Calculated properties

## reaction MoO2(acac)2* → MoO(acac)2* + O* on Mo(321) precovered with 5.4 Al per nm², 1.67 nm² cell, acac: acetylacetonate
r2SCAN+rVV10//rev-vdW-DF2 results
remark: the same calculation in rev-vdW-DF2 missed its lab check on clean surfaces' barriers; the clean surface was searched harder than the layer
change in apparent activation energy relative to the clean surface, both measured from the gas phase: 1.75 eV